Simulation summary

DFT-HSE06 predicts that BaAg2SnS4 (space group I222) has a calculated least direct gap of 1.88 eV. DFT-HSE06 predicts that calcium lanthanum sulfide (space group I4̄2d) has a calculated least direct gap of 3.10 eV and a calculated band gap with spin-orbit coupling of 3.03 eV. Measurements on CaLa2S4 (Th3P4 type, I-43d) find a band gap of 2.7 eV (powder). DFT-HSE06 predicts that Cu₈Ga₇NbO₁₆ (space group P1) has a calculated least direct gap of 2.00 eV. DFT-HSE06 gives hafnium oxysulfide (space group P2₁3) a calculated least direct gap of 4.77 eV, a calculated band gap with spin-orbit coupling of 3.89 eV, a density of 8.22 g/cm³ and an energy above competing phases of 2 meV/atom. DFT-HSE06 predicts that RaSm₂W₄O₁₆ (space group C2/c) (remark: 4f levels left out) has a calculated least direct gap of 5.52 eV and a calculated band gap with spin-orbit coupling of 5.46 eV. DFT-HSE06 predicts that AgHg₂InS₄ (space group Cm) has a calculated least direct gap of 0.69 eV. DFT-HSE06 predicts that MgCd₄Te₅ (space group I4̄m2) has a calculated least direct gap of 1.85 eV. DFT-HSE06 gives pyrochlore Tb₂Zr₂O₇ (remark: 4f levels left out) a calculated least direct gap of 4.49 eV and a calculated band gap with spin-orbit coupling of 4.44 eV.